Calculated properties

formula & space group & theory & theoretical band gap E$_{g}$ [eV] \\
\hline
Hg$_{3}$Mg$_{3}$Se$_{2}$Te$_{4}$ & #156 & HSE06 & 0.93 \\